monoclinic MnLi₃TeO₆ in C2, monoclinic; HSE06; calculated direct gap Eg^dir 3.60 eV; calculated electronic band gap Eg with SOC included 3.58 eV
BaCuFeAmO5 in P4mm; HSE06; calculated direct gap Eg^dir 2.07 eV
triclinic V₂Sr₃O₆ in P1̄, triclinic; HSE06; calculated direct gap Eg^dir 2.50 eV
trigonal AmTh₂O₆ in P3̄m1, trigonal; r²SCAN; calculated direct gap Eg^dir 0.61 eV; calculated electronic band gap Eg with SOC included 0.36 eV
rhombohedral Cd₄HgSe₅ in R3m, rhombohedral; GW (G0W0 from r2SCAN); calculated direct gap Eg^dir 0.99 eV; Z_VBM 0.72; QP weight at the CBM 0.75; calculated electronic band gap Eg with SOC included 0.89 eV; calculated direct gap Eg,dir with spin-orbit coupling included 0.89 eV
Li2YNpCl8 in P2/m; HSE06; calculated direct gap Eg^dir 3.17 eV
monoclinic TiLiI₄ in P2/m, monoclinic; HSE06; calculated direct gap Eg^dir 2.52 eV; calculated electronic band gap Eg with SOC included 2.09 eV
triclinic HgCs₄P₂S₈ in P1̄, triclinic; HSE06; calculated direct gap Eg^dir 3.30 eV; calculated electronic band gap Eg with SOC included 3.26 eV; calculated direct gap Eg,dir with spin-orbit coupling included 3.26 eV
Rb4Ru2OCl10 in I4/mmm; HSE06; calculated direct gap Eg^dir 1.61 eV; calculated electronic band gap Eg with SOC included 1.55 eV
tetragonal MnCs₃F₆ in I4/mmm, tetragonal; HSE06; calculated direct gap Eg^dir 3.55 eV
tetragonal In₂CoSe₄ in I4̄, tetragonal; r2SCAN+rVV10; calculated direct gap Eg^dir 1.45 eV
monoclinic SrTe₃O₈ in C2/c, monoclinic; HSE06; calculated direct gap Eg^dir 3.91 eV; calculated electronic band gap Eg with SOC included 3.83 eV; calculated direct gap Eg,dir with spin-orbit coupling included 3.87 eV